First-principles data

- Al1 Cu2 Ni1 (F-43m): WC formation energy from the elements -0.30 eV/atom
- Al3 Au4 Ga5 (P-43m): GGA-PBEsol formation energy from the elements -0.33 eV/atom
- Ag2 In1 Sn1 (P4/mmm): GGA-PBEsol formation energy from the elements 0.03 eV/atom
- Hf2 N3 Ti1 (I4/mmm): GGA-PBE formation energy from the elements -1.72 eV/atom